## B1 ScS, +2% (001) biaxial strain, out-of-plane dimension fixed
WC results
remark: without LO-TO splitting
highest zone-center phonon: 323 cm-1